DFT results

At the DFT-PBEsol level, trigonal ordered Cd₀.₅Mg₀.₅Te(112̄0) (P3m1, no. 156) (7.0 Å film) shows an electron affinity (EA) of 3.60 eV.